First-principles data

Task: estimate the revPBE result for In3GaS4 (space group Cmmm) (in the unit cell of In3GaSe4).
Answer: N(E) within ~0.2 eV of EF 0.302 states/eV per atom